DFT-LDA predicts that ordered NbW0.5Mo0.5Se4 (Imm2) (+1% (010) biaxial strain) (remark: doubtful) has a density of states within about 0.4 eV of the Fermi energy of 0.395 states/eV per atom.
MACE-MPA-0 (machine-learned potential) gives ordered CoNiGe0.5Si0.5 (P-6m2) a bulk modulus B of 208 GPa.